Task: estimate the MACE-MPA-0 (machine-learned potential) result for Zr2Pd3NiAl2(11-20) surface [P3m1, no. 156] (10.5 Å film).
Answer: surface energy 1.62 J/m2

Task: estimate the r²SCAN+SOC result for the (110) surface of MgScRhPd [F-43m] (4.5 Å film).
Answer: surface energy 1.41 J/m2

Q: What does DFT-PBEsol give for the (010) surface of CaRhZn [Pnma] (13.1 Å film)?
A: The surface energy is 1.09 J/m2.

Task: estimate the SOGGA result for the (100) surface of Ti5Sn [Cmmm] (4.0 Å film) (remark: doubtful: it includes the strain energy of another functional's geometry).
Answer: surface energy 1.88 J/m2

Q: What does DFT-r2SCAN give for the (100) surface of AuSn5Sb4 [I4/mmm] (6.4 Å film)?
A: The surface energy is 0.48 J/m2.

Q: What does DFT-r2SCAN give for Cu7Zn2Ga2(010) surface [Imm2, no. 44] (10.8 Å film)?
A: The surface energy is 1.33 J/m2.

Q: What does DFT-r2SCAN give for Hf2NbVN4(010) surface [Cm, no. 8] (4.7 Å film)?
A: The surface energy is 2.77 J/m2.

Q: What does DFT-PBEsol give for the (10-10) surface of Hf5MoN6 [P-62m] (13.8 Å film)?
A: The surface energy is 2.76 J/m2.

Q: What does MACE-MPA-0+D3(BJ) (machine-learned potential) give for the (101) face of lanthanum tantalate (LaTaO4) [I41/a, no. 88] (9.7 Å film)?
A: The surface energy is 1.28 J/m2.

Q: What does optB88-vdW give for TiPt2Cu(110) surface [P4/mmm, no. 123] (9.1 Å film) (remark: doubtful: it includes the strain energy of another functional's geometry)?
A: The surface energy is 1.57 J/m2.

Q: What does WC give for Au3Ag2In(100) surface [Pmmn, no. 59] (4.8 Å film) (remark: doubtful: it includes the strain energy of another functional's geometry)?
A: The surface energy is 1.08 J/m2.

Q: What does DFT-PBEsol give for ZrNbRu2(110) surface [Fm-3m, no. 225] (9.0 Å film)?
A: The surface energy is 2.08 J/m2.

Q: What does DFT (LDA) give for Ca5Mg4Y(110) surface [P4/mmm, no. 123] (8.2 Å film) (remark: doubtful: it includes the strain energy of another functional's geometry)?
A: The surface energy is 0.74 J/m2.

Task: estimate the MACE-MPA-0 (machine-learned potential) result for Ti5NbZn6(001) surface [Immm, no. 71] (17.8 Å film).
Answer: surface energy 1.58 J/m2

Task: estimate the HISS result for the (0001) surface of Ag8Cu [R-3] (13.8 Å film) (remark: doubtful: it includes the strain energy of another functional's geometry).
Answer: surface energy 0.82 J/m2

Task: estimate the HSEsol result for the (11-20) face of zinc selenide (ZnSe) [R3m, no. 160] (9.9 Å film) (remark: doubtful: it includes the strain energy of another functional's geometry).
Answer: surface energy 0.40 J/m2
In experiments on ZnSe (F-43m), the surface energy is 0.6 J/m² ((110) face, fracture energy, fracture experiments).